Simulation summary

1. (CH3)3CNH2* decomposition to CH3C(CH2)(CH3)NH2* and H* on the (111) face of rhodium carrying 1.9 acetylacetonate groups per square nanometer, 1.57 nm² cell, acac: acetylacetonate: rev-vdW-DF2 stretched C-H bond length in the TS geometry (bond breaking) 1.56 Å, modulus of the imaginary harmonic frequency of the transition structure on a rigid slab 939 cm⁻¹, net adsorbate charge at the transition state from Bader analysis 0.20 e, E_ZPE(TS) − E_ZPE(IS) -0.15 eV
2. a-Al2O3 on a-InGaZn4O7, O atom (bonded to 2 Al at 1.73 Å and 1 Zn at 1.94 Å; bonded to the added Zn; 3.7 Å into the amorphous Al2O3 from the interface) at Zn on Al's site (charge -1; 5.2 Å into the amorphous Al2O3 from the interface) in a stack: r2SCAN ΔSCF on HSE06 geometries (remark: atoms' shifts narrowly missed their lab check; one small model of the interface) change in the same atom's O 1s binding energy on introducing the defect -1.28 eV
3. amorphous In-Zn oxide (In:Zn = 5:1), In atom (bonded to 5 O; 3.79 Å from the defect) at an O vacancy holding one H (charge +1; as H on metal; the missing O was bonded to 3 In; nearest metals In at 2.0 Å, In at 2.3 Å, In at 2.3 Å, Zn at 3.0 Å and In at 3.4 Å): LAK on r2SCAN geometries (remark: such values missed their lab check, which had only other elements; a learned potential made the glass) nuclear quadrupole interaction constant C_Q(¹¹⁵In) 132 MHz
4. rhombohedral LaAlO3 in R-3c, Ti on Al's site, net spin 0 μB at charge +1 and 1 μB at charge 0: DD-r2SCAN (remark: such values missed their lab check) lattice relaxation energy in charge state +1, starting from the relaxed structure of charge state 0 1.08 eV, Huang–Rhys factor on the q = +1 potential energy surface, starting from the q = 0 structure 21, effective mode energy in charge state +1, one-dimensional +1/0 configuration coordinate 44 meV, lattice relaxation energy in charge state 0, starting from the relaxed structure of charge state +1 1.08 eV, Huang–Rhys factor on the q = 0 potential energy surface, starting from the q = +1 structure 21, effective mode energy in charge state 0, one-dimensional +1/0 configuration coordinate 44 meV
5. short-circuited Mo(110)/wurtzite Al0.67Sc0.33N(0001)/Mo(110) capacitor, 8 cation planes thick, ordered alloy with zigzag chains of the rarer cation, bcc Mo strained to fit the film, abrupt single-domain model, with 1/3 N removed and 1/3 O added for each outermost cation at its top interface, polarized toward the top interface, at the interface that the polarization points toward: r2SCAN+rVV10 (remark: not checked against measurements) Δz_max of the film's O beyond its outermost cations -0.76 Å
6. bare W(110), band of the Mo-Cl stretch of Cl bonded to Mo and W (mixed with the Mo-Cl stretch of Cl bonded to Mo and two W; one mode per cell) at the reacting site before the step MoCl3* → MoCl2* + Cl* (earlier: MoCl5 dissociates at its bond to Cl, then the fragment gives Cl to the face), 1.1 nm² cell: rev-vdW-DF2 (remark: not checked against measurements; one Cl had left the Mo atom beforehand, which the equation doesn't show) out-of-plane IR intensity per cell 0.2 km/mol
7. gas-phase ligand exchange VOCl3 + Al(N(CH3)2)3 → VO(N(CH3)2)Cl2 + Al(N(CH3)2)2Cl: PW6B95-D3(BJ)//ωB97X-D3(BJ) (remark: not checked against measurements; one step's saddle wasn't found in DFT) 298 K enthalpy of the transition structure for elementary step 1 of 2 on the singlet PES relative to infinitely separated reactants -51.8 kJ/mol
8. amorphous In-Ga-Zn oxide (In:Ga:Zn = 3:1:1), O atom (neighbours In at 2.20 Å (which has 6 O), In at 2.25 Å (6 O), In at 2.34 Å (6 O), In at 2.44 Å (4 O); 3.35 Å from the defect) at an O vacancy holding one H (charge -1; as H on metal; the missing O was bonded to 4 In; nearest metals In at 2.2 Å, In at 2.3 Å, In at 2.5 Å, In at 2.6 Å and Ga at 3.5 Å): HSE06 ΔSCF on r2SCAN geometries (remark: not checked against measurements; a learned potential made the glass; it may ionize in a larger cell; metals trap two of the electrons, and in HSE06 such forms are almost never as stable as charge +1; without the cell's charged background, about 0.2 eV higher per unit of positive charge) core-electron binding energy shift ΔCEBE of O 1s from the O mean in the defect-free film -1.15 eV
9. IrSi (iridium monosilicide) in No. 62, (001) cleavage, MnP-type structure, axes b < a < c: DFT-r2SCAN (remark: this method missed its lab check; r2SCAN probably overstates the clean faces' magnetism; leaves out plastic flow and lattice trapping) ideally brittle (Griffith) mode I toughness, minimised over crack front orientation 1.07 MPa m^0.5, Griffith K_Ic for the toughest crack-front direction 1.21 MPa m^0.5
10. amorphous In-Ga-Zn oxide (In:Ga:Zn = 2:1:3), In atom (with a share of the trapped electrons; neighbours O at 2.17, 2.31, 2.37 and 2.47 Å; nearest metal Zn at 3.21 Å; 1.79 Å from the defect) at an O vacancy with one H 2.6 Å away (charge -1; as H on metal; the missing O was bonded to 3 In and 1 Zn; the metals nearest to the vacant site are In at 1.8 Å, Zn at 2.3 Å, In at 2.3 Å, In at 2.6 Å and Zn at 2.8 Å): LAK on r2SCAN geometries (remark: such values missed their lab check, which had only other elements; a learned potential made the glass; it may ionize in a larger cell; metals trap two of the electrons, and in HSE06 such forms are almost never as stable as charge +1) nuclear quadrupole interaction constant C_Q(¹¹⁵In) -315 MHz, asymmetry parameter of the nuclear quadrupole interaction 0.16
11. non-crystalline HfO2 confined between the (001) faces of two TiN electrodes, N atom (bonded to 3 Hf at 2.03 to 2.15 Å and 1 Ti at 2.14 Å; 0.1 Å from the defect's centre; 2.1 Å into the amorphous HfO2 from the electrode's outer plane) at an O vacancy (2.2 Å into the amorphous HfO2 from the electrode's outer plane) in a stack: PBEsol ΔSCF on r2SCAN geometries (remark: atoms' shifts narrowly missed their lab check; one small model of the interface; the stack has a lower, rebuilt form; includes a wider rearrangement of the stack; atoms move off their sites) N 1s XPS peak position in binding energy (EF = 0, calibrated to one measured peak) 396.97 eV, ΔEB(N 1s) relative to the electrode-interior average without the defect -0.39 eV, initial-state component of the N 1s binding-energy shift, referenced to the average peak position inside the electrode in the defect-free structure -0.89 eV, final-state contribution to the N 1s core-level shift relative to the mean line inside the electrode without the defect 0.50 eV
12. single Ca adatom on a free-standing pristine 1H-MoSe2 monolayer: r2SCAN+rVV10 (remark: this method missed its lab check) depth of the deepest binding site below the free-atom energy (positive if bound) 1.43 eV, penetration transition-state energy vs. free atom 2.52 eV, adsorption energy at the most stable site relative to bulk Ca, negative if more stable than the bulk 0.81 eV, ETS for penetration vs. bulk Ca 4.76 eV
13. a-HfO2 on a-SiO2, Hf atom (bonded to 5 O at 1.95 to 2.20 Å and 1 H at 2.02 Å; bonded to the added H; 0.8 Å into the amorphous HfO2 from the interface) at an O vacancy with added H (charge +1; 1.2 Å into the amorphous HfO2 from the interface) in a stack: DFT-HSE06 (remark: one small model of the interface) q_Hf (IAO, ground state) 1.56 e
14. the reaction Ru(acac)3(g) → Ru(s) + 9/2 C2H4(g) + 6 CO(g) + 3/2 H2(g), acac: acetylacetonate: ωB97M-V with measured sublimation enthalpies (remark: this method missed its lab check) enthalpy of reaction at 298 K 6.72 eV
15. hydroxylated α-Al2O3(0001), with 15.3 bridging OH per nm², Ni atom (in C3NiO3; bonded to 3 C, and to O of the surface) of the adsorbed product of the step Ni(CO)4 → Ni(CO)3* + CO, coverage 0.73 per nm²: HSE06 ΔSCF on r2SCAN+rVV10 geometries (remark: its lab check passed, but had no case like this; its calibration, in a metal, may not carry over; the product may have lower forms; less sure for a transition metal in a compound) binding energy Eb of the nickel 2p3/2 level with respect to the vacuum level of the surface without adsorbates (calibrated to one measured line) 859.31 eV
16. non-crystalline Ga-Zn oxide of metal composition Ga:Zn = 1:2, Zn atom (bonded to 4 O at 1.91 to 2.03 Å), defect-free, quenched sample 4: DFT-r2SCAN (remark: such values missed their lab check; a learned potential made the glass) ⁶⁷Zn quadrupole coupling constant (C_Q) -21.4 MHz, asymmetry parameter of the nuclear quadrupole interaction 0.10
17. non-crystalline In–Ga–Zn oxide with [In]:[Ga]:[Zn] = 4:1:1, O atom (neighbours Ga at 1.86 Å (which has 5 O), Ga at 1.89 Å (5 O), In at 2.23 Å (6 O), In at 2.29 Å (6 O)), defect-free, quenched sample 1, 1 eV broadening, energy scale calibrated to ZnO's measured peak: r2SCAN with a full core hole (remark: not checked against measurements; a learned potential made the glass) cross section at the 1st of 2 maxima in the O K-edge NEXAFS spectrum 1.07 Mb, peak absorption cross section at the oxygen K edge (2nd peak out of 2) 1.06 Mb
18. α-cristobalite SiO2(101) with a single-silanol surface concentration of 4.9 × 10¹⁴ cm⁻², reaction O-Zr(NMe2)3* + H2S → O-Zr(NMe2)2(SH)* + HNMe2 (co-reactant's ligand exchange; following O-H* + Zr(NMe2)4 → O-Zr(NMe2)3* + HNMe2; the grafted Zr is bonded to one O and one OH of the surface), 1.63 nm² cell: r2SCAN+rVV10 (remark: the starting surface has a lower form) highest occupied orbital energy E_HOMO of the reacted slab (vacuum level at zero, any gaseous product desorbed) -5.46 eV, slab LUMO energy relative to vacuum after the reaction step (any gaseous product removed) -1.50 eV, change in outward dipole moment per cell from the pre-reaction to the post-reaction surface (any gaseous product removed) -0.04 e Å
19. A-lanthanum oxide, Si_{La}–F_{O} pair, charge +2, on the O site with 6 La at 2.73 Å: DFT-r2SCAN Q_O (Bader, single atom at r = 3.5 Å from the defect centre) -1.36 e, Q_La (Bader, single atom at r = 4.2 Å from the defect centre) 2.10 e, Q_La (Bader, single atom at r = 4.3 Å from the defect centre) 2.11 e, q_Bader(O) averaged over 2 atoms 4.4 Å from the defect center -1.36 e, q_Bader(La) averaged over 2 atoms 5.0 Å from the defect center 2.12 e
20. non-crystalline In–Ga–Zn oxide with [In]:[Ga]:[Zn] = 2:1:1, In atom (bonded to 5 O at 2.05 to 2.36 Å), defect-free, quenched sample 8: DFT-r2SCAN (remark: such values missed their lab check, which had only other elements; a learned potential made the glass) nuclear quadrupole interaction constant C_Q(¹¹⁵In) 185 MHz, asymmetry parameter of the nuclear quadrupole interaction 0.56
21. amorphous In-Ga-Zn oxide (In:Ga:Zn = 2:3:1), O atom (bonded to 2 Ga; to 3 Ga without the defect; 1.53 Å from the defect) at interstitial H (charge +1; as a hydroxyl; nearest metals Ga at 2.3 Å, Ga at 2.5 Å, Ga at 2.5 Å, Ga at 2.9 Å and Zn at 3.0 Å): DFT-r2SCAN (remark: such values missed their lab check; a learned potential made the glass; includes a lasting rearrangement of the glass) C_Q (e²qQ/h) of ¹⁷O -4.46 MHz, asymmetry parameter of the nuclear quadrupole interaction 0.86
22. the aqueous cleavage of the Si-Si bond of Si(SiH3)(SnH3)(OH)-SiH3 (a cluster model of SiGeSn) by HF2⁻, 3 further explicit waters, etchant at 1 mol/L, associative path: ωB97M-V/C-PCM//B3LYP-D4 (remark: this method missed its lab check; the change with temperature is unreliable) lg(k/s⁻¹) per bond from Eyring theory at 80 °C and c(etchant) = 1 mol/L 0.6
23. step Ir(C8H12)* + O* → Ir(cyclo-CCH2CH2CHCHCH2CH2CH)* + OH* on Ir(100), cod: 1,5-cyclooctadiene: RPBE//rev-vdW-DF2 E_act vs. separately adsorbed reactants 1.21 eV
24. Ga2O3 in the amorphous phase, O atom (bonded to 3 Ga at 1.85 to 1.91 Å), defect-free, quenched sample 5: HSE06 on r2SCAN geometries (remark: such values missed their lab check; a learned potential made the glass) C_Q (e²qQ/h) of ¹⁷O 5.25 MHz